DFT results

We ran LAK on SnHfCO (space group #160) (remark: doubtful: it includes the strain energy of another functional's geometry) and found that its formation energy is -1.24 eV/atom.
We ran PBEsol on ZrSnSe2S2 (space group Cmmm) (3 + 3 superlattice) and found that its DOS near E_F (about ±0.4 eV) is 0.218 states/eV per atom.